{"compound": "fluorite-type GeO₂", "method": "SevenNet-0 (machine-learned potential)", "energy relative to the Fd-3m structure [meV/atom]": 471.0}
{"compound": "CuCr2S4", "space_group": "C2/m", "method": "MACE-MPA-0 (machine-learned potential)", "remark": "not the ground state", "energy relative to the Fd-3m structure [meV/atom]": 95.66}
{"compound": "4H-SnS₂", "method": "DFT-LDA", "remark": "doubtful: it includes the strain energy of another functional's geometry", "energy relative to the Fd-3m structure [meV/atom]": -5.56}
{"compound": "cubic Ge₃N₄", "space_group": "I-43d, #220", "method": "PW91", "remark": "doubtful: it includes the strain energy of another functional's geometry", "energy relative to the Fd-3m structure [meV/atom]": -16.14}
{"compound": "cubic LiIn", "space_group": "Pm-3m, #221", "method": "rSCAN", "remark": "doubtful: it includes the strain energy of another functional's geometry", "energy relative to the Fd-3m structure [meV/atom]": 20.71}
{"compound": "beta-MnO₂", "method": "PET-OMat-S (machine-learned potential)", "remark": "not the ground state", "energy relative to the Fd-3m structure [meV/atom]": -4.36}
{"compound": "rhombohedral MgGa₂O₄", "space_group": "R3m, #160", "method": "MACE-MPA-0+D3(BJ) (machine-learned potential)", "energy relative to the Fd-3m structure [meV/atom]": 12.31}
{"compound": "beta-Si₃N₄", "method": "PET-OMAD-S (machine-learned potential)", "energy relative to the Fd-3m structure [meV/atom]": -73.16}
{"compound": "cubic CdAl", "space_group": "Pm-3m, #221", "method": "DFT (PBE)", "remark": "doubtful: it includes the strain energy of another functional's geometry", "energy relative to the Fd-3m structure [meV/atom]": 30.66}
{"compound": "orthorhombic MgAg₂", "space_group": "Cmcm, #63", "method": "EAM (force field)", "energy relative to the Fd-3m structure [meV/atom]": -31.79}
{"compound": "cubic MoO₂", "space_group": "Fm-3m, #225", "method": "SevenNet-0 (machine-learned potential)", "remark": "doubtful: it includes the strain energy of another functional's geometry", "energy relative to the Fd-3m structure [meV/atom]": -374.7}